Simulation summary

At the BEEF-vdW on rev-vdW-DF2 geometries level, an ordered monolayer of the sulfonic acid C6H6O3S (R-SO3H → RSO3* + H*, R = phenyl, H* on a surface anion) on bare (10-10)-oriented GaN surface (molecules packed at 3.04 per nm², 1 to a cell) (remark: not checked against measurements) shows a ΔE_rxn per molecule (vs uncoated surface + gas, negative if favourable) of -3.67 eV.